Computed values

Sr₃Tc₂O₈ (R3̄m, rhombohedral)
functional: r2SCAN meta-GGA
computed band gap: 0.00 eV

ordered Sn₀.₅Ge₀.₅S₀.₂₅Te₀.₇₅ (Cm, monoclinic), +2% biaxial strain in the (010) plane
functional: TASK
computed band gap: 0.85 eV